| Formula | Functional | Remark | Result |
|---|---|---|---|
| the reaction SiBr3I* → SiBr3* + I* on Si-terminated hexagonal MoSi2(10-11) | rev-vdW-DF2 | the surface itself rearranges | stretched Si-I bond length in the TS geometry (bond breaking) 2.77 Å; imaginary frequency of the transition state (magnitude, rigid slab) 12 cm⁻¹; net Bader charge of the adsorbate at the transition state -0.31 e; zero-point vibrational energy correction to the forward reaction barrier -0.02 eV |
| the reaction SiClI* → SiCl* + I* on Ni/Si-terminated NiSi(111) | rev-vdW-DF2 | the saddle has no imaginary mode on a rigid slab; the surface itself rearranges; the barrier may be too low, as DFT didn't follow the whole path | stretched Si-I bond length in the TS geometry (bond breaking) 3.83 Å; net Bader charge of the adsorbate at the transition state -0.31 e; zero-point vibrational energy correction to the forward reaction barrier 0.00 eV |